Relaxed structures from a DFT study of SiH2I2 adsorbed on bare Pd(111)

They can include metastable forms and reference structures, such as a clean host or a free molecule. Learned potentials proposed many of the starting structures, and made any amorphous part.

A slab (H2I2Pd64Si), relaxed in vdW-DF2 with the first 32 atoms held:
69
Lattice="11.5682 0 0 -5.7841 10.0183 0 0 0 29.4364" pbc="T T F"
Pd 0 1.671 5.257
Pd 2.892 1.671 5.257
Pd 5.785 1.671 5.257
Pd 8.677 1.671 5.257
Pd -1.446 4.175 5.257
Pd 1.445 4.175 5.257
Pd 4.339 4.175 5.257
Pd 7.231 4.175 5.257
Pd -2.892 6.68 5.257
Pd 0 6.68 5.257
Pd 2.892 6.68 5.257
Pd 5.785 6.68 5.257
Pd -4.339 9.184 5.257
Pd -1.446 9.184 5.257
Pd 1.445 9.184 5.257
Pd 4.339 9.184 5.257
Pd 1.445 0.835 7.618
Pd 4.339 0.835 7.618
Pd 7.231 0.835 7.618
Pd 10.123 0.835 7.618
Pd 0 3.34 7.618
Pd 2.892 3.34 7.618
Pd 5.785 3.34 7.618
Pd 8.677 3.34 7.618
Pd -1.446 5.844 7.618
Pd 1.445 5.844 7.618
Pd 4.339 5.844 7.618
Pd 7.231 5.844 7.618
Pd -2.892 8.349 7.618
Pd 0 8.349 7.618
Pd 2.892 8.349 7.618
Pd 5.785 8.349 7.618
Pd 2.895 0.018 9.971
Pd 5.783 0.001 9.96
Pd 8.681 0.001 9.972
Pd -1.451 2.511 9.966
Pd 1.435 2.499 9.981
Pd 4.34 2.511 9.958
Pd 7.248 2.493 9.981
Pd -2.883 5.013 9.967
Pd 0.027 4.999 10.007
Pd 2.894 5.011 9.97
Pd 5.767 5.003 9.977
Pd -4.331 7.505 9.954
Pd -1.441 7.509 9.974
Pd 1.442 7.512 9.983
Pd 4.34 7.535 9.991
Pd -5.784 10.017 9.96
Pd 2.907 1.583 12.348
Pd 0.048 1.698 12.321
Pd 5.759 1.682 12.33
Pd 7.219 4.199 12.325
Pd 5.819 6.68 12.341
Pd -4.327 9.145 12.318
Pd -1.465 9.183 12.328
Pd 8.596 1.724 12.36
Pd -1.472 4.162 12.376
Pd 1.423 4.197 12.364
Pd 4.414 4.217 12.373
Pd 2.956 6.649 12.389
Pd -2.932 6.705 12.385
Pd -0.053 6.677 12.444
Pd 4.356 9.126 12.366
Pd 1.415 9.266 12.376
H -1.57 5.786 13.166
Si 1.494 7.562 13.905
I 10.125 0.905 14.551
I 2.964 3.273 14.573
H 1.547 7.573 15.4
